DFT results

compound; theory; remark; log10 of the bimolecular rate constant in cm³/(molecule·s) at 100 °C (high-pressure limit); log10 of the bimolecular rate constant in cm³/(molecule·s) at 200 °C (high-pressure limit); log10 of the bimolecular rate constant in cm³/(molecule·s) at 300 °C (high-pressure limit); log10 of the bimolecular rate constant in cm³/(molecule·s) at 400 °C (high-pressure limit)
gas-phase reaction AlH(CH3)(OH) + H2O → AlH(OH)2 + CH4; transition-state theory with Eckart tunneling on ωB97M-V//ωB97X-D3(BJ); "this method missed its lab check on rates; overstated, as the saddle lies below the reactants"; -13.1; -13.2; -13.1; -13.1